With LDA (VWN), we obtain for TaVGe (space group I4/mmm, tetragonal) an electronic density of states near the Fermi level (within about 0.2 eV) of 0.601 states/eV per atom.
Calculations on Y2Cu2Zn (space group Immm, orthorhombic) (at the lattice parameters of Y2Pt2Zn) with OFR2 yield an electronic density of states near the Fermi level (within about 0.2 eV) of 0.795 states/eV per atom.
Calculations on MgScTiCSn (space group Pmmm) (+2.25% uniaxial strain along [010]) with DFT-LDA yield an electronic density of states near the Fermi level (within about 0.2 eV) of 0.584 states/eV per atom, a strain energy of 4.456 meV/atom and a uniaxial stress (+ tensile, − compressive) of 4.131 GPa.
Calculations on Zr3STe5 (space group P3m1, trigonal) with rVV10 yield an electronic density of states near the Fermi level (within about 0.2 eV) of 0.288 states/eV per atom, a polycrystalline shear modulus in the Voigt-Reuss-Hill approximation of 18.62 GPa, a Young's modulus (Voigt–Reuss–Hill average) of 46.43 GPa, an elastic stiffness constant C11 of 75.22 GPa, an elastic stiffness constant C12 of 18.01 GPa and an elastic stiffness constant C13 of 14.97 GPa.